{"compound": "Mg4TeS3", "space_group": "Amm2", "method": "WC+SOC", "electron band mass [mₑ]": 0.25}
{"compound": "InGa3P2Sb2", "space_group": "C2", "method": "MS2", "electron band mass [mₑ]": 0.07}
{"compound": "monoclinic ScNa2SbSe3S", "space_group": "Pm", "method": "PBEsol", "remark": "doubtful", "electron band mass [mₑ]": 0.23}
{"compound": "tetragonal Bi2La2O4IBr3", "space_group": "I4mm", "method": "r²SCAN+D3(BJ)", "electron band mass [mₑ]": 0.29}
{"compound": "cubic ZrAg3NaS4", "space_group": "P-43m", "method": "PBEsol", "electron band mass [mₑ]": 0.31}
{"compound": "trigonal TiKO6I", "space_group": "P312", "method": "LDA", "electron band mass [mₑ]": 0.75}
{"compound": "rhombohedral La2SeF2Cl2", "space_group": "R-3m", "system": "nanosheet, 2 layers", "method": "r²SCAN+D3(BJ)", "electron band mass [mₑ]": 0.81}
{"compound": "orthorhombic Bi2SrBa3S", "space_group": "Immm", "method": "r²SCAN+SOC", "electron band mass [mₑ]": 0.24}
{"compound": "tetragonal Al2BaS4", "space_group": "P4/nbm", "method": "HISS+SOC", "remark": "doubtful", "electron band mass [mₑ]": 0.57}
{"compound": "In3AlGa2As3Sb3", "space_group": "P31m", "method": "LAK", "remark": "doubtful: the gap is so narrow that the bands may be inverted", "electron band mass [mₑ]": 0.03}
{"compound": "monoclinic TlHg2CsTe2Se2", "space_group": "C2", "method": "PBEsol", "electron band mass [mₑ]": 0.29}
{"compound": "monoclinic ZnCu2SiS3Te", "space_group": "Cm", "method": "WC", "electron band mass [mₑ]": 0.17}
{"compound": "monoclinic ordered Cd0.8Hg0.2Te", "space_group": "Cm", "method": "r2SCAN", "electron band mass [mₑ]": 0.07}
{"compound": "rhombohedral SrBaSbI", "space_group": "R3m", "method": "GLLB-SC", "electron band mass [mₑ]": 0.45}
{"compound": "Bi5SbSe2Te7", "space_group": "Cm", "method": "r²SCAN+D3(BJ)", "electron band mass [mₑ]": 0.12}
{"compound": "rhombohedral MoLuN3", "space_group": "R3c", "method": "LDA", "electron band mass [mₑ]": 0.57}